Calculated properties

At the DFT-r2SCAN level, PdAuIn4 intermetallic (P4/mmm, No. 123) shows a lattice constant a of 4.574 Å, a lattice constant c of 6.501 Å, a density of 9.314 g/cm³ and a mean distance to the nearest neighbour of 2.785 Å.

At the r2SCAN+D3(BJ) level, MoS2Se2Te2W2 (P3m1, No. 156) (-3% biaxial strain parallel to (0001)) shows a lattice constant a of 3.220 Å, a lattice constant c of 20.70 Å, a density of 8.407 g/cm³, a mean distance to the nearest neighbour of 2.536 Å, a shortest distance from W to its first shell of neighbours of 2.416 Å and a longest distance from W to its first shell of neighbours of 2.516 Å.